Simulation summary

PBEsol+DMFT gives Al2 Ga1 O6 Pd3 (C2/m, #12) a largest lasting moment of a d shell in the paramagnet of 0.071 μB, a largest instantaneous moment of a d shell of 0.882 μB and a mass enhancement of the quasiparticles of 1.249.